loss of one H atom from adsorbed CH₃O to the Ru(101̄5) surface, leaving HCHO* and H*
functional: RPBE//rev-vdW-DF2
activation barrier from the adsorbed reactant: 0.69 eV

loss of one I atom from adsorbed SiH₂I₂ to the Cu(111) surface, leaving SiH₂I* and I*
functional: rev-vdW-DF2
remark: this method missed its lab check; an adsorbate has partly split; it probably has a faster way to split
activation barrier from the adsorbed reactant: 0.03 eV

elementary step *MoI → *Mo + *I on Mo(110)
functional: r2SCAN+rVV10//rev-vdW-DF2
remark: the same calculation in rev-vdW-DF2 missed its lab check
activation barrier from the adsorbed reactant: 0.18 eV

reaction Rh(cod)* → Rh* + cod* on Rh(111), cod: 1,5-cyclooctadiene
functional: r2SCAN+rVV10//rev-vdW-DF2
remark: the same calculation in rev-vdW-DF2 missed its lab check; a much lower path may exist; DFT didn't follow the whole path; the slab's lower magnetic state isn't used
activation barrier from the adsorbed reactant: 1.32 eV

SiH₂CH₃ dissociation into CH₃ and SiH₂ on the Ni-terminated (100) surface of δ-Ni₂Si (lattice axes b < a < c)
functional: r2SCAN+rVV10//rev-vdW-DF2
remark: the same calculation in rev-vdW-DF2 missed its lab check
activation barrier from the adsorbed reactant: 1.11 eV

dissociation of adsorbed CH₂CHCH₂ into adsorbed CH₂CHCH and H on Co/Si-terminated CoSi(100) at a preadsorbed Si coverage of 13.7 nm⁻², 1.17 nm² cell
functional: rev-vdW-DF2
remark: this method missed its lab check on clean surfaces' barriers; the surface itself rearranges; the layer rearranges into a higher form than its reference, and a lower one may exist; the barrier may be far too high, as the path may not begin at the reactant's lowest pose
activation barrier from the adsorbed reactant: 2.07 eV

Cl loss from Ta(CH₃)₃Cl* to give Ta(CH₃)₃* and Cl* on the N-terminated (101̄1) facet of epsilon-TaN
functional: optB88-vdW//rev-vdW-DF2
remark: the same calculation in rev-vdW-DF2 missed its lab check
activation barrier from the adsorbed reactant: 0.16 eV

the reaction Co(CO)3* → Co(CO)2* + CO* on Al/Co-terminated CoAl(110)
functional: rev-vdW-DF2
remark: this method missed its lab check; an earlier saddle may be higher
activation barrier from the adsorbed reactant: 0.38 eV

cleavage of chlorine from surface-bound RuCl₃, with RuCl₂ and Cl both staying adsorbed, on RuAl(100) terminated by aluminum
functional: r2SCAN+rVV10//rev-vdW-DF2
remark: the same calculation in rev-vdW-DF2 missed its lab check; a bond is so stretched that an adsorbate may be little more than its pieces
activation barrier from the adsorbed reactant: 0.05 eV

the reaction CHNH2* → CHNH* + H* on Ni/Si-terminated NiSi(010) (axes b < a < c)
functional: r2SCAN+rVV10//rev-vdW-DF2
remark: the same calculation in rev-vdW-DF2 missed its lab check
activation barrier from the adsorbed reactant: 0.89 eV

loss of one H atom from adsorbed CH₃OH to the Ir(211) surface, leaving CH₃O* and H*
functional: r2SCAN+rVV10//rev-vdW-DF2
remark: the same calculation in rev-vdW-DF2 missed its lab check
activation barrier from the adsorbed reactant: 0.63 eV
energy of the transition state relative to the gas-phase reactant: -0.48 eV

the reaction SiCl3CH3* → SiCl2CH3* + Cl* on Si-terminated ZrSi2(021) (axes c < a < b)
functional: RPBE//rev-vdW-DF2
remark: DFT didn't follow the whole path; the reactant is unbound in this method, so this means little
activation barrier from the adsorbed reactant: 0.79 eV